Simulation summary

r²SCAN+rVV10 predicts that Tl$_{4}$Ge$_{2}$Te$_{5}$ (P$\bar{1}$, triclinic) has an atomic volume of 35 Å^3/atom. r²SCAN gives PtCuO$_{2}$ (Pmna, orthorhombic) a ρ$_{calc}$ of 10.24 g/cc and an E$_{coh}$ of 4.49 eV atom⁻¹.